DFT results

LDA predicts that NiCoScHf in Amm2, No. 38 has an electronic density of states near the Fermi level (within about 0.2 eV) of 0.799 states/eV per atom and a mean Fermi speed of 3.138 10⁵ m/s.
LDA predicts that Sc2TiZnC in P4/mmm has an electronic density of states near the Fermi level (within about 0.2 eV) of 0.843 states/eV per atom.
PBEsol+SOC predicts that RaLi$_2$SiS$_4$ in I-42m, No. 121 has a mean atomic volume of 22 A^3/atom.
r2SCAN gives Al$_3$Gd$_2$LaTe$_6$ in P1, No. 1 (remark: doubtful: the gap is so narrow that the bands may be inverted) a conduction-band effective mass of 0.07 m_e.
HSE06 predicts that Al$_4$GaInPd$_4$ in C2/m, No. 12 has a mean atomic volume of 17 A^3/atom.
SOGGA11 gives Zn$_2$RuCa in P4/mmm, No. 123 a lowest zone-center optical phonon frequency (negative if imaginary) of 113.5 cm⁻¹.
SevenNet-l3i5 (machine-learned potential) predicts that LaPdAuZn in R3m has a Voigt–Reuss–Hill shear modulus of 20.11 GPa, an E$_{Hill}$ of 55.79 GPa, a second-order elastic constant C$_{11}$ of 118.2 GPa, a second-order elastic constant C$_{12}$ of 82.57 GPa, a second-order elastic constant C$_{13}$ of 64.02 GPa and a second-order elastic constant C$_{33}$ of 95.67 GPa.
PBEsol predicts that Ta$_3$TiSi$_2$ in Fmm2, No. 42 has a bulk modulus B of 208 GPa.
PBEsol gives MgCs$_2$Br$_4$ in I4/mmm, No. 139 a direction-averaged optical dielectric constant of 3.082, a mean long-wavelength refractive index of 1.756 and an optical birefringence (extraordinary minus ordinary) of -0.024.
WC predicts that AlCoMn$_2$ in F-43m, No. 216 (+3% biaxial strain in the (110) plane) has a largest local spin magnetic moment μ$_{spin}$ of 3.170 μ_B.
PBE0 predicts that ZnBa$_2$Te$_2$F$_2$ in P-4m2, No. 115 has a mean atomic volume of 27 A^3/atom.
AM05 predicts that SnC in P4$_2$/mnm, No. 136 has a theoretical smallest direct gap of 1.052 eV.
PET-OMAD-S (machine-learned potential) gives Al$_3$NPAs in P3m1, No. 156 (+1% uniaxial strain along [1-100]) a strain energy per atom of 0.376 meV per atom and a uniaxial tensile stress (negative in compression) of 0.721 GPa.
PBEsol gives Zn$_3$MgSe$_3$Te in P3m1, No. 156 (remark: without LO-TO splitting) a highest optical phonon frequency at Γ of 302 cm⁻¹.
r2SCAN predicts that FeInF$_6$ in P-1, No. 2 has a mean atomic volume of 14 A^3/atom.
PBEsol predicts that ZrBi$_2$BaO$_6$ in R-3, No. 148 (at 1.5 GPa) has a mean atomic volume of 17 A^3/atom.